Simulation summary

Formula  Space group  System  Functional  Remark  Result
LaOI (lanthanum oxyiodide)  P4/nmm  2D sheet, number of layers: 2  PBE+D3(BJ)  -  ionisation energy 6.46 eV
ordered Sn0.5Si0.5SSe  Pm  2D sheet, 1L  optB88-vdW  doubtful  E_vac − E_CBM 5.75 eV
Sn2SSe  Amm2  -  DFT (LDA)  -  cell volume per atom 23.9 Å³/atom
Sr2AgAuBi2  P-6m2  (11-20) surface, 9.8 Å thick film  PBE+D3(BJ)  -  ionisation energy 3.82 eV